Simulation summary

* BiAlBr6 (P-1, #2): r2SCAN+rVV10 heat of formation -1.03 eV atom⁻¹
* KPd2Ge2 (I4/mmm, #139): r2SCAN meta-GGA heat of formation -0.39 eV atom⁻¹